Computed values

When Na2FeTcF8 (space group Cmmm) is calculated with r2SCAN+U, the field gradient Vzz (Tc) is 5.12 ×10²¹ V/m², the field gradient's asymmetry (Tc) is 0.68, the quadrupole coupling size (Tc) is 16.0 MHz and the highest NQR line (Tc) is 2.56 MHz.